First-principles data

compound	space group	theory	remark	result
SrGeSeO6	#149	r2SCAN+D3(BJ)-ATM	-	lowest optical phonon at the zone centre (negative if imaginary) 130.6 cm⁻¹; mean electronic relative permittivity 3.308; long-wavelength refractive index (mean over directions) 1.819; birefringence (extraordinary less ordinary index) -0.156
ordered Ta1.5Nb0.5Cr	#123	r2SCAN	-	lowest optical phonon at the zone centre (negative if imaginary) 47.47 cm⁻¹
ordered ScTe0.5Se0.5	#160	r2SCAN-L	-	formation energy -1.48 eV/atom
Mn3Mg3Se4Te2	#156	r2SCAN+rVV10	not the ground state	magnetic moment 1.25 μB/atom
iridium(IV) oxide	#136	optB88-vdW	-	density of states within about 0.2 eV of the Fermi level 0.494 states/eV per atom
Pt3IrMo4	#38	r2SCAN	-	volume 15.0 Å³/atom
Al3ZnBa	#119	PET-MAD-S 1.6 (machine-learned potential)	-	lowest optical phonon at the zone centre (negative if imaginary) 66.40 cm⁻¹
Ru9W2Mo	#164	PET-MAD-S 1.6 (machine-learned potential)	without LO-TO splitting	highest zone-center phonon 229 cm-1